Ir6SiGe (No. 121), uniaxial strain ∥ [001]: +1.5% / r²SCAN-L / average volume per atom: 14.4 Å³/atom
RuRh5 (Cmmm) / r²SCAN / lowest zone-center optical phonon frequency (negative if imaginary): 154.1 cm⁻¹
CsNaOsO4 (No. 82), -1.5% isotropic strain within the (100) plane / AM05 / average volume per atom: 23.6 Å³/atom
Au2GeSiS4 (No. 42), lattice parameters set to Ag2GeSiS4 values / SOGGA (remark: doubtful) / relative permittivity ε_r (electronic contribution, averaged over directions): 11.00 / n_∞ (orientational average): 3.317
Mn4S3Te (No. 8), lattice parameters set to Cd4S3Te values / rVV10 / magnetic moment: 2.50 Bohr magnetons per atom
Hf3Cu (P4/mmm) / GGA-PBEsol / calculated energy band gap: 0.00 eV
ScMo2Al4 (No. 139) / HSE (remark: without LO-TO splitting) / maximum zone-center phonon frequency (no LO-TO splitting): 434 cm⁻¹
ZrZn2 (No. 194) / HSE / formation energy from the elements: -0.24 eV per atom; vs lab value: ZrZn2 (Fd-3m): formation enthalpy -148 kJ/mol (298 K)